First-principles data

At the MACE-MPA-0 (machine-learned potential) level, Hf4Ir4BiSb3 (space group P-43m) shows a bulk modulus of 166 GPa.

According to PET-OMat-S (machine-learned potential), Nb2PtPd (space group I4/mmm) has a bulk modulus of 203 GPa.

At the DFT-PBEsol level, TiNiCo5 (space group P4/mmm) shows a bulk modulus of 188 GPa.

At the DFT-PBEsol level, Ca2VNi2 (space group C2/m) shows a bulk modulus of 68 GPa.

According to PET-MAD-S 1.6 (machine-learned potential), GaAlPSb (space group Pmm2) has a bulk modulus of 63 GPa.

According to DFT-PBEsol, CuHg2GaTe4 (space group I-42m) has a bulk modulus of 48 GPa.

According to DFT-PBEsol, Zn3InGaSe6 (space group R3m) has a bulk modulus of 55 GPa.

At the PET-MAD-S 1.6 (machine-learned potential) level, Zn2SnTe3Se (space group Cm) shows a bulk modulus of 36 GPa.